Computed values

Ta4MoC4 (I4/m), (310) surface by PBEsol → surface energy 2.3 J/m²
monoclinic Tm<sub>2</sub>S<sub>3</sub> (P2<sub>1</sub>/m) by r2SCAN → shear modulus 36 GPa, Young's modulus 95 GPa
rhombohedral Sr<sub>7</sub>Nb<sub>6</sub>O<sub>21</sub> (R-3), H<sub>i</sub> by PBEsol → binding energy of one added H atom -0.45 eV, volume that one added H atom takes up -0.6 Å³, change of the cell's net moment with one H atom added 0.00 μB
rhombohedral Sb<sub>2</sub>TeS<sub>2</sub> (R3m) by r2SCAN+rVV10 → formation energy -0.2 eV per atom